{"formula": "Rh2Ge", "sg": "P-62m", "xc": "PET-OMAD-S (machine-learned potential)", "B0 [GPa]": 219}
{"formula": "Bi3Cs3Se5S", "sg": "Cm, No. 8", "xc": "PBEsol", "B0 [GPa]": 35}
{"formula": "ordered Mg0.2Cd0.4Zn0.4Se", "sg": "R3m, No. 160", "xc": "PET-MAD-S 1.6 (machine-learned potential)", "B0 [GPa]": 52}
{"formula": "ordered SrZn0.5Hg1.5Al2", "sg": "Amm2, No. 38", "xc": "PBEsol", "B0 [GPa]": 62}
{"formula": "Hf2InGa", "sg": "P4/mmm", "xc": "HSE06", "B0 [GPa]": 110}
{"formula": "In3Al2NAs4", "sg": "Cm, No. 8", "xc": "PBEsol", "B0 [GPa]": 71}
{"formula": "IBrCl2", "sg": "P-1, No. 2", "xc": "LDA", "B0 [GPa]": 15}
{"formula": "PdCoMn4Nb6", "sg": "I4/mmm, No. 139", "xc": "PET-OMat-S (machine-learned potential)", "B0 [GPa]": 188}
{"formula": "NiRh2Zr", "sg": "P4/mmm, No. 123", "xc": "HSE06", "B0 [GPa]": 218}
{"formula": "SnAlNb4C2", "sg": "P-6m2, No. 187", "xc": "PBEsol", "B0 [GPa]": 175}
{"formula": "AuCs2Br", "sg": "Fm-3m, No. 225", "xc": "PBEsol", "B0 [GPa]": 15}
{"formula": "Al2CuRh", "sg": "P4/mmm, No. 123", "xc": "MACE-MPA-0 (machine-learned potential)", "B0 [GPa]": 171}
{"formula": "CrVC", "sg": "P3m1, No. 156", "xc": "MACE-MPA-0 (machine-learned potential)", "B0 [GPa]": 274}
{"formula": "Nb3Ta3As3SbP2", "sg": "C2, No. 5", "xc": "PET-OMat-S (machine-learned potential)", "B0 [GPa]": 166}
{"formula": "ZrMg2O4", "sg": "Imma, No. 74", "xc": "PET-OMAD-S (machine-learned potential)", "B0 [GPa]": 138}
{"formula": "CdZrNi2", "sg": "P4/mmm", "xc": "HSE06", "B0 [GPa]": 110}
{"formula": "Ti3NbMoAl3", "sg": "P4mm", "xc": "SevenNet-l3i5 (machine-learned potential)", "remark": "doubtful: it relaxed to a cell whose proportions differ from the given one's by over 8%", "B0 [GPa]": 134}
{"formula": "AuAg2MgBa", "sg": "Imm2, No. 44", "xc": "PET-MAD-S 1.6 (machine-learned potential)", "B0 [GPa]": 48}
{"formula": "ordered Sn0.5Ge1.5C", "sg": "Cm, No. 8", "xc": "SevenNet-0 (machine-learned potential)", "remark": "doubtful: it relaxed to a cell whose proportions differ from the given one's by over 8%", "B0 [GPa]": 40}
{"formula": "AuNa2H5", "sg": "I4mm, No. 107", "xc": "PET-OMat-S (machine-learned potential)", "B0 [GPa]": 18}
{"formula": "NiMo3", "sg": "Pm-3n, No. 223", "xc": "EAM (force field)", "B0 [GPa]": 199}
{"formula": "AlZn2AgS3O", "sg": "Cm, No. 8", "xc": "PBEsol", "B0 [GPa]": 82}
{"formula": "AlInZnO4", "sg": "Imma, No. 74", "xc": "PET-MAD-S 1.6 (machine-learned potential)", "B0 [GPa]": 173}
{"formula": "CuCo3MnZr", "sg": "R3m, No. 160", "xc": "PBEsol", "B0 [GPa]": 178}